r2SCAN+rVV10 gives Mo(110) on Ti-ended Ti3AlC2(0001) (312 MAX structure) a work of separation of 4.87 J/m², a work of adhesion Wad (at most 2γ_metal) of 4.87 J/m², a contact angle of 63.6 deg and an interfacial distance of 2.46 Å.
r2SCAN+rVV10 predicts that hexagonal BaAg5(0001)/cubic NaBr(100) (remark: this method failed a lab check: work of separation) has a work of separation of 0.379 J/m².
r2SCAN+rVV10 predicts that cubic AlP(110)/β-Ba2TiO4(10-1) has a work of separation of 1.27 J/m², a smallest cross-interface atomic separation of 1.77 Å and an interface dipole (ID) of 2.01 eV.
r2SCAN+rVV10 gives hexagonal Ru(10-10)/orthorhombic AuSn4(001) a work of separation of 3.22 J/m², a smallest cross-interface atomic separation of 2.62 Å and a contact potential of 0.591 eV.
r2SCAN+rVV10 gives fcc Ag(100)/cubic LaS(100) a work of separation of 1.32 J/m², a smallest cross-interface atomic separation of 3.40 Å and a contact potential of 2.30 eV.
r2SCAN+rVV10 predicts that γ-Li3PO4(101)/hexagonal GaN(0001)B, fit 2 has a work of separation of 1.37 J/m² and a smallest cross-interface atomic separation of 1.88 Å.
r2SCAN+rVV10 predicts that Fm-3m KF(100) on Pmc21 AlGaN2(100) [wurtzite (11-20)] has a work of separation of 1.18 J/m², a smallest cross-interface atomic separation of 1.99 Å and an interface dipole (ID) of -5.32 eV.
r2SCAN+rVV10 predicts that Fm-3m SrO(100) on Pnma Ba3GeO(010) has a work of separation of 0.728 J/m², a smallest cross-interface atomic separation of 2.40 Å and an interface dipole (ID) of -0.546 eV.